DFT results

| crystal | space group | method | remark | formation enthalpy [eV/atom] |
|---|---|---|---|---|
| Pd3Sn4 intermetallic | C2/m | r2SCAN+SOC | doubtful: it includes the strain energy of another functional's geometry | -0.4 |